First-principles data

According to r²SCAN+D4, Al1 Ca1 In1 O4 (space group P2₁/m) (remark: doubtful: it includes the strain energy of another functional's geometry) has a mixing enthalpy with respect to P21/m CaAl₂O₄ and P21/m CaIn₂O₄ of 30.4 meV per atom.